{"formula": "Ca2ZnFeSi4O12", "sg": "C2", "xc": "r2SCAN+U", "average volume per atom [A^3/atom]": 11.2}
{"formula": "Ca3Sc2Si3O12", "sg": "Ia-3d", "xc": "r2SCAN shifted to the HSE06 gap", "direct optical absorption onset E_onset at 10 μm⁻¹ [eV]": 7.27, "direct contribution to the absorption coefficient at 589 nm [per μm]": 0.00, "maximum theoretical PV efficiency for a 0.5-micrometer-thick absorber (direct absorption only) [%]": 0.0}
{"formula": "Tl3Tb2DyTe6 (thallium terbium dysprosium telluride)", "sg": "C2/m", "xc": "r2SCAN+rVV10 shifted to the HSE06 gap", "long-wavelength limit of the optical refractive index n∞": 3.01, "optical dielectric constant": 9.09, "refractive index n (λ = 589 nm)": 3.53, "static electronic birefringence": 0.066, "optical anisotropy Δn (589 nm)": 0.065, "direct optical absorption onset E_onset at 1 μm⁻¹ [eV]": 2.31}
{"formula": "La2Pd3Au intermetallic", "sg": "Fmmm", "xc": "DFT (r2SCAN)", "average volume per atom [A^3/atom]": 23.1}
{"formula": "Cs2LiScCl6 (cesium lithium scandium chloride)", "sg": "Fm-3m", "xc": "r2SCAN+rVV10", "NN Sc–Cl separation [Å]": 2.49, "NN Li–Cl separation [Å]": 2.60, "NN Cs–Cl separation [Å]": 3.60}
{"formula": "C14H18N2O4", "sg": "P-1", "xc": "r2SCAN+rVV10", "calculated Eg [eV]": 3.51}
{"formula": "LaPd3Ga2", "sg": "P6/mmm", "xc": "DFT (r2SCAN)", "Im ε_inter at ħω = 0.5 eV": 38, "Im ε_inter at ħω = 0.75 eV": 26, "Im ε_inter at ħω = 1 eV": 22, "Im ε_inter at ħω = 1.25 eV": 24, "Im ε_inter at ħω = 1.5 eV": 22, "Im ε_inter at ħω = 2 eV": 14}
{"formula": "CaPt2B2C", "sg": "I4/mmm", "xc": "DFT (r2SCAN)", "PDOS(EF) of calcium 3d orbitals per eV per atom of Ca": 0.096, "PDOS(EF) of platinum 5d orbitals per eV per atom of Pt": 0.13, "PDOS(EF) of boron 2p orbitals per eV per atom of B": 0.073, "PDOS(EF) of carbon 2p orbitals per eV per atom of C": 0.070}
{"formula": "Ba3HfIr2O9 (barium hafnium iridium oxide)", "sg": "P6_3/mmc", "xc": "hybrid DFT (HSE06)", "calculated min. direct gap [eV]": 1.44, "calculated energy gap including spin-orbit interaction [eV]": 1.21, "calculated smallest same-k valence-to-conduction gap with SOC [eV]": 1.53}
{"formula": "Tl3Pu2TiS6 (thallium plutonium titanium sulfide)", "sg": "C2/m", "xc": "DFT (r2SCAN)", "formation energy per atom [eV atom⁻¹]": -1.40}
{"formula": "MgIr3Al2 intermetallic", "sg": "P4/mmm", "xc": "DFT (r2SCAN)", "formation energy per atom [eV atom⁻¹]": -0.89}
{"formula": "KNa2Ni2O4 (potassium sodium nickel oxide)", "sg": "P2_1/c", "xc": "r2SCAN+U", "K0 [GPa]": 60}
{"formula": "NbVMo intermetallic", "sg": "Imma", "xc": "DFT (r2SCAN)", "plasma frequency [eV]": 4.34, "√⟨v_F²⟩ [×10⁵ m/s]": 5.02, "resistivity–mean free path product (ρλ) [×10⁻¹⁶ Ω m²]": 14.0, "ħω_p,min [eV]": 4.09, "largest principal plasma frequency [eV]": 4.74, "product of bulk resistivity and mean free path (ρ0λ) along the optimal axis [×10⁻¹⁶ Ω m²]": 12.4}
{"formula": "Li2Mg3Pt2Ga", "sg": "P-4m2", "xc": "DFT (r2SCAN)", "mean Li Bader volume [Å³]": 3.5, "mean Mg Bader volume [Å³]": 6.4, "mean Pt Bader volume [Å³]": 40.1, "mean Ga Bader volume [Å³]": 18.1}
{"formula": "La2YRh9 intermetallic", "sg": "R-3m", "xc": "DFT (r2SCAN)", "plasma frequency [eV]": 3.71, "√⟨v_F²⟩ [×10⁵ m/s]": 3.05, "resistivity–mean free path product (ρλ) [×10⁻¹⁶ Ω m²]": 11.9, "ħω_p,min [eV]": 3.13, "largest principal plasma frequency [eV]": 3.96, "product of bulk resistivity and mean free path (ρ0λ) along the optimal axis [×10⁻¹⁶ Ω m²]": 11.0}
{"formula": "SrCuAs", "sg": "P63/mmc", "xc": "DFT (r2SCAN)", "in-plane (ab) hole effective mass [m0]": 0.16, "hole effective mass along c [m0]": 0.94}
{"formula": "CaMg4Sn5 intermetallic", "sg": "P4/mmm", "xc": "DFT (r2SCAN)", "remark": "elastically unstable", "stiffness coefficient c11 [GPa]": 30.5, "stiffness coefficient c12 [GPa]": 66.6, "stiffness coefficient c13 [GPa]": 42.6, "stiffness coefficient c33 [GPa]": 61.7, "stiffness coefficient c44 [GPa]": 6.6, "stiffness coefficient c66 [GPa]": 11.9}
{"formula": "SrAuIn4", "sg": "Pmma", "xc": "DFT (r2SCAN)", "DOS at EF with SOC [per eV per atom]": 0.41}
{"formula": "RhBi intermetallic", "sg": "Pnma", "xc": "DFT (r2SCAN)", "PDOS(EF) of rhodium 4d orbitals per eV per atom of Rh": 0.58, "PDOS(EF) of bismuth 6s orbitals per eV per atom of Bi": 0.073, "PDOS(EF) of bismuth 6p orbitals per eV per atom of Bi": 0.22}
{"formula": "CsRb3Cu2As2 (cesium rubidium copper arsenide)", "sg": "Pm", "xc": "r2SCAN+rVV10 shifted to the HSE06 gap", "calculated absorption onset relative to the band gap [eV]": 0.32, "direct optical absorption onset E_onset at 10 μm⁻¹ [eV]": 2.48, "direct contribution to the absorption coefficient at 589 nm [per μm]": 1.5, "maximum theoretical PV efficiency for a 0.5-micrometer-thick absorber (direct absorption only) [%]": 20.2}
{"formula": "Au2ZnSn intermetallic", "sg": "Pmmn", "xc": "DFT (r2SCAN)", "EFG Vzz (Zn) [×10²¹ V/m²]": -3.32, "asymmetry parameter of the electric field gradient at Zn": 0.74, "unsigned quadrupole coupling constant (QCC) of Zn [MHz]": 9.78, "frequency of the uppermost Zn NQR line [MHz]": 2.70, "EFG Vzz (Sn) [×10²¹ V/m²]": 8.91, "asymmetry parameter of the electric field gradient at Sn": 0.17}
{"formula": "Pd4GaAl3 intermetallic", "sg": "R-3m", "xc": "DFT (r2SCAN)", "stiffness coefficient c11 [GPa]": 262, "stiffness coefficient c12 [GPa]": 133, "stiffness coefficient c13 [GPa]": 114, "stiffness coefficient c33 [GPa]": 280, "stiffness coefficient c44 [GPa]": 44.6, "stiffness coefficient c14 [GPa]": -27.6}
{"formula": "Zn2SeS", "sg": "P3m1", "xc": "r2SCAN + spin-orbit coupling", "band gap Eg including spin-orbit coupling (r2SCAN) [eV]": 1.98}
{"formula": "BiMn2Cl8 (bismuth manganese chloride)", "sg": "P-1", "xc": "r2SCAN+U+rVV10", "average volume per atom [A^3/atom]": 27.0}
{"formula": "CaPtInSn intermetallic", "sg": "C2/m", "xc": "DFT (r2SCAN)", "average volume per atom [A^3/atom]": 22.6}
{"formula": "V2Pd8Ge (vanadium palladium germanide)", "sg": "Immm", "xc": "DFT (r2SCAN)", "total magnetic moment per atom [μB/atom]": 0.00}
{"formula": "BaCr2As2 (barium chromium arsenide)", "sg": "I4/mmm", "xc": "DFT (r2SCAN)", "average Bader charge of Ba [e]": 1.34, "average Bader charge of Cr [e]": 0.75, "average Bader charge of As [e]": -1.42}
{"formula": "MnSe5 (manganese selenide)", "sg": "P2/m", "xc": "r2SCAN+rVV10", "NN Mn–Se separation [Å]": 2.48, "Se–Se nearest-neighbor distance [Å]": 2.63}
{"formula": "Sc4CoNi2Zn intermetallic", "sg": "R-3m", "xc": "DFT (r2SCAN)", "Sc 3d orbital occupancy per atom": 2.0, "centroid of the occupied Sc 3d PDOS (EF = 0) [eV]": -1.97, "Co 3d orbital occupancy per atom": 7.9, "centroid of the occupied Co 3d PDOS (EF = 0) [eV]": -2.10, "Ni 3d orbital occupancy per atom": 8.8, "centroid of the occupied Ni 3d PDOS (EF = 0) [eV]": -2.26}
{"formula": "K3Na3MgCl8 (potassium sodium magnesium chloride)", "sg": "R-3m", "xc": "r2SCAN+rVV10", "NN Mg–Cl separation [Å]": 2.54, "NN Na–Cl separation [Å]": 2.79, "NN K–Cl separation [Å]": 3.06}
{"formula": "SrBi2S4", "sg": "Pnma", "xc": "r2SCAN + spin-orbit coupling", "magnitude of the valence-band spin splitting [meV]": 0.00, "spin-splitting coefficient αVB [eV Å]": 0.00, "conduction-band spin splitting [meV]": 0.00, "coefficient α of the linear-in-k spin splitting in the conduction band [eV Å]": 0.00}
{"formula": "Mg2IrSn intermetallic", "sg": "P6_3/mmc", "xc": "DFT (r2SCAN)", "PDOS(EF) of iridium 5d orbitals per eV per atom of Ir": 0.44, "PDOS(EF) of tin 5s orbitals per eV per atom of Sn": 0.036, "PDOS(EF) of tin 5p orbitals per eV per atom of Sn": 0.52}